{"formula": "bare TiN(100) versus amorphous Si3N4 with 4.3 NH2 and 4.3 NH per nm²", "case": "initial uptake of bis(cyclopentadienyl)ruthenium after the inhibitor bis(dimethylamino)dimethylsilane (100 Pa; a full layer wherever it stays), precursor at 10 Pa", "xc": "transition-state theory on optB88-vdW//r2SCAN+rVV10 (no better than guessing on published processes)", "remark": "r2SCAN+rVV10 missed its lab check on sticking probabilities; first steps on ideal surfaces, not a film's selectivity; one patch of a glass that a learned potential made; the limits are for a further step that takes 1 s or no time; the slab has a lower form; this approach missed its lab check on selectivity; uptake on TiN(100) is rough", "lower limit of log10 of the uptake rate on TiN(100) over that on Si3N4 at 150 °C": 5.1, "lower limit of log10 of the uptake rate on TiN(100) over that on Si3N4 at 250 °C": 4.3, "lower limit of log10 of the uptake rate on TiN(100) over that on Si3N4 at 350 °C": 7.7, "upper bound of the log10 uptake-rate ratio of TiN(100) to Si3N4 at 150 °C": 8.1, "upper bound of the log10 uptake-rate ratio of TiN(100) to Si3N4 at 250 °C": 6.7, "upper bound of the log10 uptake-rate ratio of TiN(100) to Si3N4 at 350 °C": 10.7}